DFT results

Within a collision-limit estimate on CCSD(T)//PBE0-D3(BJ) with Lindemann falloff, the gas-phase reaction cyclo[C(O)CH2CHCHCHCHCHCH] → cyclo[C(O)CH2CHCHCHCHCCH] + H (remark: not checked against measurements; a species has a lower, rearranged form) is found to have a lg(k_upper / s⁻¹) at 300 °C, 100 Pa of N2 of -20.4.
Within a collision-limit estimate on ωB97M(2)//PBE0-D3(BJ) with Lindemann falloff, the gas-phase reaction Al(CH3)ClI → AlClI + CH3 (remark: not checked against measurements) is found to have a lg(k_upper / s⁻¹) at 300 °C, 100 Pa of N2 of -14.2.
Within a collision-limit estimate on PBE0-D3(BJ) with Lindemann falloff, the gas-phase reaction Al(iPr-amd)Cl2 → Al(CH3CH(CH3)NC(CH3)NCHCH3)Cl2 + CH3 (iPr-amd: N,N'-diisopropylacetamidinate) (remark: not checked against measurements) is found to have a lg(k_upper / s⁻¹) at 300 °C, 100 Pa of N2 of -8.8.
Within a collision-limit estimate on r²SCAN-D4//PBE0-D3(BJ) with Lindemann falloff, the gas-phase reaction Ru(dmpd)2 → Ru(CH3C(CH2)CHC(CH2)CH2)(dmpd) + H (dmpd: 2,4-dimethylpentadienyl) (remark: not checked against measurements) is found to have a lg(k_upper / s⁻¹) at 300 °C, 100 Pa of N2 of -16.1.